DFT results

formula; space group; system; theory; remark; result; observed
PdNiGe2; P2_1/m; -3.6% uniaxial strain along [001]; HSE06; -; "density of states N(E) averaged over approximately E_F ± 0.2 eV 0.223 states/eV per atom; axial stress under uniaxial loading (tensile positive) -3.628 GPa"; -
Ni3CuAl2; P3m1; -; EAM (force field); doubtful: it relaxed to a cell whose proportions differ from the given one's by over 8%; compression modulus 65 GPa; -
W2S3; P2_1/m; -0.5% biaxial strain in the (001) plane; r2SCAN; -; "lattice parameter a 6.097 angstrom; cell length b 3.198 angstrom; lattice constant c 8.704 angstrom; calculated density 9.304 g/cm³; mean nearest-neighbour distance 2.398 angstrom; shortest W nearest-neighbour distance 2.339 angstrom"; -
PuRh3; Pm-3m; +3% biaxial strain in the (110) plane, other dimensions held; r2SCAN; -; "mean nearest-neighbour distance 2.807 angstrom; shortest Pu nearest-neighbour distance 2.807 angstrom; longest Pu–neighbour distance in the first coordination sphere 2.891 angstrom"; -
La2GaO2; I4/mmm; -; HSEsol+SOC; -; density of states N(E) averaged over approximately E_F ± 0.2 eV 0.729 states/eV per atom; -
zinc-blende CdSe; F-43m; -; SCAN; -; reciprocal of the direction-averaged inverse hole effective mass 0.214 m_0; CdSe (P63mc): hole mass 0.6 m_e
rutile SnO2; P4_2/mnm; -; rev-vdW-DF2; -; calculated E_gap 1.1 eV; band gap 3.5 eV (rutile)
Bi2SbGaS6; R3m; at 3 GPa; rVV10; -; atomic volume 23 Å^3/atom; -
Ba2Pb2As2O; I4/mmm; -; PBEsol; -; heat of formation -1.0 eV per atom; -
TiSSe; I2_12_12_1; -; GW (G0W0 from PBE); -; calculated E_gap 2.2 eV; -
MgScAl6; P4/mmm; -; HSE06; doubtful: it includes the strain energy of another functional's geometry; heat of formation -0.2 eV per atom; -
Cu2HgSnS4; I-42m; -2% biaxial strain in the (001) plane; r2SCAN; -; "strain-induced change in total energy 4.141 meV/atom; average in-plane normal stress (+ tensile, − compressive) -1.512 GPa"; -